{"formula": "cubic BaTiO3", "sg": "Pm-3m", "xc": "GGA-PBE", "computed direct band gap [eV]": 1.920, "measured": "band gap 3.41 eV (thermal gap from high-temperature equilibrium conductivity (above 600 C), conductivity minimum vs PO2)"}
{"formula": "InAl2Sb3", "sg": "P3m1", "case": "+1.5% uniaxial strain along [1-100]", "xc": "GW (G₀W₀@PBE)", "computed direct band gap [eV]": 0.855}